Simulation summary

| Compound | Space group | Method | ħω_p [eV] | Square root of the mean-square Fermi velocity [×10⁵ m/s] | Interconnect figure of merit ρλ [×10⁻¹⁶ Ω m²] | ω<sub>p</sub>,min [eV] | max. plasma freq. [eV] | ρλ product along the best axis [×10⁻¹⁶ Ω m²] |
|---|---|---|---|---|---|---|---|---|
| La<sub>6</sub>AgAu<sub>5</sub> | Immm, no. 71 | DFT-r2SCAN | 4.50 | 5.42 | 14.3 | 4.37 | 4.74 | 12.9 |